Simulation summary

We ran DFT (r2SCAN) on the La-Ag-Ga compound La4Ag3Ga in P4/mmm and found that its Im ε_inter at ħω = 0.5 eV is 68, its Im ε_inter at ħω = 0.75 eV is 41, its Im ε_inter at ħω = 1 eV is 35, its Im ε_inter at ħω = 1.25 eV is 28, its Im ε_inter at ħω = 1.5 eV is 21 and its Im ε_inter at ħω = 2 eV is 14.
When C12H8CuN4O2 in P-1 is calculated with r2SCAN+rVV10, the magnetization is 0.043 T.
When La2Ag7Al3 in P2/m is calculated with DFT (r2SCAN), the Im ε_inter at ħω = 3 eV is 7.6 and the Im ε_inter at ħω = 5 eV is 6.6.
We ran DFT (r2SCAN) on the Ca-La-Co-Ga compound CaLa2Co4Ga2 in C2/m and found that its elastic tensor component C11 is 115 GPa, its elastic tensor component C12 is 35.8 GPa, its elastic tensor component C13 is 41.3 GPa, its elastic tensor component C22 is 144 GPa, its elastic tensor component C23 is 58.1 GPa and its elastic tensor component C33 is 142 GPa.